Simulation summary

With DFT (PBEsol), we obtain for an individual Mo atom on the (110) surface of Ta (unreacted with the surface) (remark: the same calculation in r2SCAN+rVV10 missed its lab check) an atomic binding energy to the surface, referenced to the atom in vacuum (positive if bound) of 5.83 eV.
Calculations on a single Ni adatom supported on a MoSe₂ monolayer sheet (unreacted with the surface) with HSE06+D3(BJ)//r2SCAN+rVV10 (remark: the same calculation in r2SCAN+rVV10 missed its lab check) yield an atomic binding energy to the surface, referenced to the atom in vacuum (positive if bound) of 2.12 eV.
With DFT (PBEsol), we obtain for an isolated Ru adatom on clean Ta-terminated θ-TaN(0001) (unreacted with the surface) (remark: the same calculation in r2SCAN+rVV10 missed its lab check) an atomic binding energy to the surface, referenced to the atom in vacuum (positive if bound) of 7.92 eV.
Calculations on a single Sn adatom on bare MgO(100) (unreacted with the surface) with r2SCAN+rVV10 (remark: this method missed its lab check) yield an atomic binding energy to the surface, referenced to the atom in vacuum (positive if bound) of 1.52 eV.
Calculations on a single Ti adatom on α-cristobalite SiO2(101) with 4.9 F per nm² (unreacted with the surface) with HSE06+D3(BJ)//r2SCAN+rVV10 (remark: the same calculation in r2SCAN+rVV10 missed its lab check; rests on an intact structure that is metastable against reacting with the surface) yield an atomic binding energy to the surface, referenced to the atom in vacuum (positive if bound) of 0.37 eV.
Calculations on a single Rh adatom on bare bixbyite In2O3(111) (including any reaction with the surface) with HSE06+D3(BJ)//r2SCAN+rVV10 (remark: the same calculation in r2SCAN+rVV10 missed its lab check; it reacts with the surface, and a lower structure may well be missing) yield an atomic binding energy to the surface, referenced to the atom in vacuum (positive if bound) of 2.42 eV.
With r2SCAN+rVV10, we obtain for an isolated Rh adatom on NH-terminated TiN(111) (1 ML NH on the sites of the next N layer) (unreacted with the surface) (remark: this method missed its lab check; rests on an intact structure that is metastable against reacting with the surface; an idealized termination) an atomic binding energy to the surface, referenced to the atom in vacuum (positive if bound) of 2.28 eV.
Calculations on a single Ru adatom on bare Si(100), with buckled dimers (p(2×2)) (including any reaction with the surface) with rev-vdW-DF2 (remark: the same calculation in r2SCAN+rVV10 missed its lab check; it reacts with the surface, and a lower structure may well be missing) yield an atomic binding energy to the surface, referenced to the atom in vacuum (positive if bound) of 5.39 eV.
With RPBE, we obtain for an individual Fe atom on the (0001) surface of Ru (unreacted with the surface) (remark: the same calculation in r2SCAN+rVV10 missed its lab check) an atomic binding energy to the surface, referenced to the atom in vacuum (positive if bound) of 3.74 eV.
With rev-vdW-DF2, we obtain for a single Au adatom on monolayer h-BN (unreacted with the surface) (remark: the same calculation in r2SCAN+rVV10 missed its lab check) an atomic binding energy to the surface, referenced to the atom in vacuum (positive if bound) of 0.38 eV.
With rev-vdW-DF2, we obtain for a single molybdenum adatom on a bare InP(110) surface (including any reaction with the surface) (remark: the same calculation in r2SCAN+rVV10 missed its lab check; it reacts with the surface, and a lower structure may well be missing) an atomic binding energy to the surface, referenced to the atom in vacuum (positive if bound) of 4.36 eV.
Calculations on a lone aluminum adatom on otherwise adsorbate-free β-Si₃N₄(0001) (unreacted with the surface) with DFT (PBEsol) (remark: the same calculation in r2SCAN+rVV10 missed its lab check; the surface is metastable, as it has a lower form) yield an atomic binding energy to the surface, referenced to the atom in vacuum (positive if bound) of 4.87 eV.
With rev-vdW-DF2, we obtain for a single Rh adatom supported on a WS₂ monolayer sheet (unreacted with the surface) (remark: the same calculation in r2SCAN+rVV10 missed its lab check) an atomic binding energy to the surface, referenced to the atom in vacuum (positive if bound) of 2.99 eV.
With HSE06+D3(BJ)//r2SCAN+rVV10, we obtain for a single Pt adatom supported on a WSe₂ monolayer sheet (unreacted with the surface) (remark: the same calculation in r2SCAN+rVV10 missed its lab check) an atomic binding energy to the surface, referenced to the atom in vacuum (positive if bound) of 2.69 eV.
Calculations on a single Ru adatom on Mo(110) (unreacted with the surface) with DFT (PBEsol) (remark: the same calculation in r2SCAN+rVV10 missed its lab check) yield an atomic binding energy to the surface, referenced to the atom in vacuum (positive if bound) of 7.20 eV.
With RPBE, we obtain for a single Mo adatom on Ir(111) (unreacted with the surface) (remark: the same calculation in r2SCAN+rVV10 missed its lab check) an atomic binding energy to the surface, referenced to the atom in vacuum (positive if bound) of 4.59 eV.
With DFT (PBEsol), we obtain for a single titanium adatom on a bare GaAs(110) surface (including any reaction with the surface) (remark: the same calculation in r2SCAN+rVV10 missed its lab check; it reacts with the surface, and a lower structure may well be missing) an atomic binding energy to the surface, referenced to the atom in vacuum (positive if bound) of 4.44 eV.
Calculations on a single Ru adatom on chlorinated monoclinic HfO2(-111), with 2.3 terminal Cl and 6.9 bridging Cl per nm² (including any reaction with the surface) with HSE06+D3(BJ)//r2SCAN+rVV10 (remark: the same calculation in r2SCAN+rVV10 missed its lab check; may include a change of the surface itself; it reacts with the surface, and a lower structure may well be missing) yield an atomic binding energy to the surface, referenced to the atom in vacuum (positive if bound) of 3.31 eV.
Calculations on a single antimony adatom on the bare NiSi(010) surface indexed in the Pnma setting with b as the smallest lattice parameter (including any reaction with the surface) with RPBE (remark: the same calculation in r2SCAN+rVV10 missed its lab check; may include a change of the surface itself; it reacts with the surface, and a lower structure may well be missing; the thin slab distorts; the surface is metastable, as it has a lower form) yield an atomic binding energy to the surface, referenced to the atom in vacuum (positive if bound) of 3.14 eV.
With RPBE, we obtain for a single W adatom on bare tetragonal W2N(001), of the β-Mo2N type (unreacted with the surface) (remark: the same calculation in r2SCAN+rVV10 missed its lab check; rests on an intact structure that is metastable against reacting with the surface; the surface is metastable, as it has a lower form) an atomic binding energy to the surface, referenced to the atom in vacuum (positive if bound) of 5.16 eV.
With r2SCAN+rVV10, we obtain for an individual Ru atom on the (111) surface of Rh (unreacted with the surface) (remark: this method missed its lab check; the slab's magnetism may be an artefact) an atomic binding energy to the surface, referenced to the atom in vacuum (positive if bound) of 4.59 eV.
With r2SCAN+rVV10, we obtain for an isolated Al atom adsorbed on the clean α-Al₂O₃(0001) surface (unreacted with the surface) (remark: this method missed its lab check) an atomic binding energy to the surface, referenced to the atom in vacuum (positive if bound) of 2.89 eV.
With r2SCAN+rVV10, we obtain for a single Ni adatom on bare GaN(10-10) (unreacted with the surface) (remark: this method missed its lab check) an atomic binding energy to the surface, referenced to the atom in vacuum (positive if bound) of 2.78 eV.
With RPBE, we obtain for an individual Co atom on the (111) surface of Ag (unreacted with the surface) (remark: the same calculation in r2SCAN+rVV10 missed its lab check) an atomic binding energy to the surface, referenced to the atom in vacuum (positive if bound) of 1.87 eV.
Calculations on a single Rh adatom on a free monolayer of MoS2, with one top S in 16 missing (unreacted with the surface) with DFT (PBEsol) (remark: the same calculation in r2SCAN+rVV10 missed its lab check) yield an atomic binding energy to the surface, referenced to the atom in vacuum (positive if bound) of 5.44 eV.
With r2SCAN+rVV10, we obtain for an isolated Mo adatom on O-covered W(110) (0.5 ML O in threefold hollows, 2×1 structure) (including any reaction with the surface) (remark: this method missed its lab check; it reacts with the surface, and a lower structure may well be missing) an atomic binding energy to the surface, referenced to the atom in vacuum (positive if bound) of 3.63 eV.